DFT results

| formula | system | method | remark | result |
|---|---|---|---|---|
| the gas-phase ion-pair formation e⁻ + AlCl(NCO) → AlCl⁺ + NCO⁻ + e⁻ | - | ωB97M-V//ωB97X-D3(BJ) | not checked against measurements | thermodynamic threshold energy at 0 K 8.75 eV |
| polar orthorhombic (Pca21) Hf0.5Zr0.5O2 with Ti on 6.25% of the cation sites | (111) film at -3% biaxial strain, one quasi-random Hf15Zr15Ti2O64 cell | r2SCAN+rVV10 | - | effective coordination of O atoms 3.4; mean bond distance of O to its bonded neighbours 2.105 Å |
| the reaction Rh(CH2CHCH2)(CO)2(g) + 3 (CH3)2NNH2(g) → Rh(s) + 3 CH3NCH2(g) + 3 HCN(g) + 2 CO(g) + 11/2 H2(g) | - | CCSD(T) with measured sublimation enthalpies | - | heat of reaction at 298 K (ΔH) 3.75 eV |
| GaN(10-10) slab with 6.1 HCl per nm² adsorbed on its originally bare surface | 0.99 nm² cell | HSE06//r2SCAN+rVV10 | - | vacuum level shift relative to the unmodified surface, referenced to the electrostatic potential deep in the slab 1.84 eV |